Calculated properties

- Fe4Pt4Ni in I4/mmm, at 16 GPa: PBEsol lattice constant a 7.904 Å, lattice constant c 3.559 Å, density 15.87 g/cm³, mean distance to the nearest neighbour 2.547 Å, shortest distance from Fe to its first shell of neighbours 2.523 Å, longest distance from Fe to its first shell of neighbours 2.688 Å